DFT results

Crystal  System  Method  Remark  Segregation energy from a substitutional site in bulk NiAl (negative if bound) [eV]
Al substituting for Ni at the Σ9 (221)[1-10] symmetric tilt grain boundary in CsCl-type NiAl  substituting for Ni 1.3 Å from the boundary plane, one antisite atom per 0.74 nm²  r²SCAN  not checked against measurements  -1.17